Calculated properties

zincblende CdSe (space group F-43m, cubic)
functional: the study of doping limits (r2SCAN, against HSE06's band edges)
p-type doping limit relative to the valence band maximum: -0.16 eV
n-type Fermi-level pinning position below the conduction band edge: -1.00 eV
lower of the two doping limits, each measured into the gap from its band edge: -1.00 eV